hexagonal YCu5 (0001) on a cubic GeTe (111) substrate / r2SCAN+rVV10 (remark: this method failed a lab check: work of separation) / W_sep 1.86 J/m²